{"formula": "4H-SiC", "sg": "No. 186", "case": "Er at the C position, 4H polytype, quasi-cubic (k) C site, charge +3, Er relaxed off the site, like an interstitial beside a vacancy", "xc": "PBEsol", "remark": "from a small supercell, whose images affect the defect strongly; sensitive to a small gap between the defect's levels", "k_stretch(Er–Si) for the Si closest to Er among those adjacent to it or to its initial site [eV/Å²]": 14.6, "Er–Si bond-stretching force constant k (2nd closest Si among the neighbours of Er and of its original site) [eV/Å²]": 16.8, "k_stretch(Er–C) for the 2 nearest C neighbouring Er or its starting site [eV/Å²]": 5.4, "longitudinal spring constant between erbium and its 3rd through 4th nearest silicon atoms among the neighbors of its relaxed and initial positions [eV/Å²]": 5.2}
{"formula": "diamond cubic Si", "case": "Er_Si, defect charge -1, Er relaxes away from the ideal site", "xc": "HSE06", "remark": "from a small supercell, whose images affect the defect strongly; rough, as an atom is too loosely held to be harmonic", "k_stretch(Er–Si) for the 3 nearest Si neighbouring Er or its starting site [eV/Å²]": 6.2, "Er–Si stretching force constant for the 4th nearest Si among the neighbors of Er and of its initial site [eV/Å²]": 4.6}